Simulation summary

formula	symmetry	case	theory	remark	result
SrLaF5	No. 123	-	DFT-PBEsol	-	mean atomic volume 14 Å³/atom
Zr3Ir2RhGa3(10-10)	No. 189	6.2 Å thin film	DFT-r2SCAN	-	mean density of states in a window of roughly ±0.2 eV centred on EF 0.940 states/eV per atom
Ti6CoCu(100)	No. 139	8.4 Å thin film	DFT-r2SCAN	-	surface energy γ 1.9 J m-2
Be2HgZnS4(010)	No. 8	5.5 Å thin film	DFT-PBEsol	-	theoretical direct band gap 2.102 eV
Au2Rh2Ge2Se5S3	No. 8	-	DFT-HSE06	-	mean atomic volume 20 Å³/atom
HfTiSe4(110)	No. 74	5.2 Å thin film	GAM	doubtful: it includes the strain energy of another functional's geometry	surface energy γ 0.2 J m-2
HfAuAg(110)	No. 123	7.5 Å thin film	r2SCAN+SOC	-	WF 4.4 eV
RbFeS2O8	No. 147	Cl at the O position (4-fold site), 1-in-24 replacement	r2SCAN+rVV10	not the ground state	net magnetic moment of the simulation cell (spin only) 14 Bohr magnetons; largest atomic spin magnetic moment 3.937 Bohr magnetons
Mg2Sc6N	Fm-3m	-	DFT-HSE06	doubtful: it includes the strain energy of another functional's geometry	E_f -0.5 eV per atom
Y2Se2Te	No. 71	-	DFT-HSE06	-	theoretical band gap 2.2 eV
Pt6ZnSb	No. 225	-	HISS	-	mean density of states in a window of roughly ±0.4 eV centred on EF 0.413 states/eV per atom
PdNi2InSb(11-20)	No. 156	4.2 Å thin film	r2SCAN+rVV10	-	surface energy γ 1.3 J m-2
PdGaAl(100)	No. 107	6.7 Å thin film	DFT-HSE06	-	WF 4.7 eV
IrNiGe2	No. 26	neutral Ge vacancy (next to 2 Ge, 4 Ir and 2 Ni), 32 atoms per supercell	DFT-r2SCAN	-	average outward displacement of the defect's nearest neighbors -0.036 Å; maximum host-atom displacement 0.132 Å
SrCa2P2	No. 164	-	B3LYP	-	theoretical band gap 2.9 eV
Hf2ZrS2Se4	No. 12	2D form, 1 layer thick	vdW-DF-C09	-	E_vac − E_CBM 5.1 eV